| Formula | Space group | Case | Theory | Remark | Isotropic hyperfine constant a_iso of lutetium-175 [MHz] | Anisotropic ¹⁷⁵Lu hyperfine constant b (A∥ = a + 2b) [MHz] |
|---|---|---|---|---|---|---|
| monoclinic HfO2 | P21/c | Lu on Hf's site next to Ti on Hf's site, charge 0, spin 1/2, about C1 symmetry, nucleus: Lu with 7 O at 2.14 to 2.33 Å, part of the defect, 3.91 Å from the atom with the most spin | DD-PBE0 on HSE06 geometries | the isotropic part lacks core polarization | -3.90 | 0.17 |